{"compound": "ScPt6Ag", "space_group": "P4/mmm", "method": "SevenNet-l3i5 (machine-learned potential)", "elastic modulus C44 [GPa]": 74.20, "ν (Hill average)": 0.362, "longitudinal wave speed cL in a polycrystal [km s⁻¹]": 4.067, "S-wave velocity of the polycrystalline material [km s⁻¹]": 1.893, "Debye temperature from elastic constants [K]": 250.9}